{"formula": "NiCu₄Al₂", "sg": "Cm, monoclinic", "xc": "SevenNet-0 (machine-learned potential)", "ΔHf [eV per atom]": -0.24}
{"formula": "Pd₂AgSn", "sg": "Fm-3m, cubic", "xc": "DFT-r2SCAN", "ΔHf [eV per atom]": -0.38}